Simulation summary

alpha-MoGe2 / r2SCAN, with the LDA for the positron / defect-free positron lifetime τ_bulk: 134 ps
In3AsSe3 (R3m, rhombohedral) / r2SCAN, with the LDA for the positron / defect-free positron lifetime τ_bulk: 248 ps
TiVC (I-42d) / r2SCAN, with the LDA for the positron / defect-free positron lifetime τ_bulk: 133 ps
GaZnNi (P42/mmc, tetragonal) / r2SCAN, with the LDA for the positron / defect-free positron lifetime τ_bulk: 183 ps
β-NaFeO2-type SnMgN2 / r2SCAN, with the LDA for the positron / defect-free positron lifetime τ_bulk: 173 ps
Ta3N5 (Cmcm, orthorhombic), vacancy: N3 / r2SCAN, with the LDA for the positron / defect-free positron lifetime τ_bulk: 199 ps / share of the positron within 2 Å of the missing N3: 2 %
NiTmSb (F-43m, cubic), vacancy: Ni / r2SCAN, with the LDA for the positron / defect-free positron lifetime τ_bulk: 174 ps
Zr3PdC (Cmcm) / r2SCAN, with the LDA for the positron / defect-free positron lifetime τ_bulk: 142 ps